cubic PtLi$_{7}$ (Fm$\bar{3}$m, #225), +3% (001) biaxial strain / DFT-LDA / strain energy 1.187 meV/atom / ⟨σ$_{∥}$⟩ (tension positive) 0.407 GPa
rhombohedral MgZn$_{6}$S$_{7}$ (R3m, #160) / r2SCAN meta-GGA / V/N 20 Å³ per atom